Calculated properties

In2 S1 Sc2 (space group R-3m)
functional: HISS
calculated band gap: 0.00 eV

Na1 S3 Tl1 (space group Cm)
functional: M06-HF
calculated band gap: 6.85 eV

Cd1 Li2 Sn1 Te4 (space group I-42m)
functional: DFT-PBEsol
calculated band gap: 0.78 eV

Br7 I1 Mg2 Nb2 (space group Cm)
functional: HSE06+D3(BJ)
remark: doubtful
calculated band gap: 0.44 eV

Si3 Y2 (space group Imm2)
functional: DFT-r2SCAN
calculated band gap: 0.00 eV

Mo3 S4 Se2 (space group P3m1), on the lattice of Zr3S4Se2
functional: DFT (LDA)
calculated band gap: 0.00 eV

Ni4 O8 Si1 Sn1 (space group F-43m), at 8 GPa
functional: DD-r2SCANH
calculated band gap: 3.58 eV

4H-Ag (space group P63/mmc), +2.4% uniaxial strain along [11-20]
functional: HISS
calculated band gap: 0.00 eV
observed: unstrained Ag (phase not stated): band gap = 0 eV (a metal, no gap)

C1 Ge1 (space group R-3m)
functional: WC
calculated band gap: 0.49 eV

LiMoOsAl (space group F-43m), -2.4% biaxial strain in the (001) plane
functional: r2SCAN+SOC
calculated band gap: 0.00 eV

Ba1 N4 Sr1 Ti2 (space group P4mm)
functional: GW (G₀W₀@r2SCAN)
calculated band gap: 1.89 eV

ScIn2Te2S2 (space group Cm)
functional: DFT-HSE06
calculated band gap: 0.00 eV

3R-WS2 (space group R3m), +2.4% biaxial strain in the (0001) plane, other dimensions held
functional: HLE16
calculated band gap: 0.91 eV
observed: unstrained WS2 (3R, R3m): optical gap = 2.07 eV

Li2LuYSe4 (space group P2/m), on the lattice of Li2LaYSe4
functional: DFT-HSE06
calculated band gap: 2.63 eV

TiIrAgAl6 (space group P4mm)
functional: DFT-HSE06
calculated band gap: 0.00 eV

γ-Ge3N4 (space group Fd-3m), at 2.5 GPa
functional: DFT-PBEsol
calculated band gap: 2.15 eV